Task: estimate the DFT-r2SCAN result for substitutional As on the Se site (As<sub>Se</sub>) in rhombohedral HfSeH<sub>2</sub> (No. 160) (1 in 16) (remark: doubtful).
Answer: substitution energy 1.8 eV

Q: What does DFT-PBEsol give for substitutional Se on the Te site (Se<sub>Te</sub>) (site 2 of 6) in a sheet of Bi<sub>5</sub>SbS<sub>3</sub>Te<sub>6</sub> (1 in 12)?
A: The substitution energy is -0.4 eV.

Q: What does r2SCAN+rVV10 give for Tl substituting for Rb in Rb2LiInF6 (Fm-3m) (1 in 8)?
A: The substitution energy is 2.4 eV.

Q: What does DFT-PBEsol give for Al substituting for Fe in V6FeIr (Pm-3) (1 in 4)?
A: The substitution energy is 0.2 eV.

Task: estimate the DFT-r2SCAN result for substitutional Cd on the Ti site (Cd<sub>Ti</sub>) (7-fold site) in tetragonal Ti<sub>5</sub>Se<sub>4</sub> (No. 87) (1 in 15).
Answer: substitution energy 2.4 eV

Task: estimate the SevenNet-l3i5 (machine-learned potential) result for substitutional O on the C site (O<sub>C</sub>) in trigonal Ti<sub>3</sub>SiCN (No. 164) (1 in 8).
Answer: substitution energy -3.0 eV

Q: What does MS0 give for substitutional Ni on the Fe site (Ni<sub>Fe</sub>) in orthorhombic RbFeS<sub>2</sub> (No. 71) (1 in 8) (remark: doubtful: it includes the strain energy of another functional's geometry)?
A: The substitution energy is 1.0 eV.

Q: What does PET-OMat-S (machine-learned potential) give for Ru substituting for Sb in SnSb2Te4 (R-3m) (1 in 8) (remark: doubtful: it includes the strain energy of another functional's geometry)?
A: The substitution energy is 0.7 eV.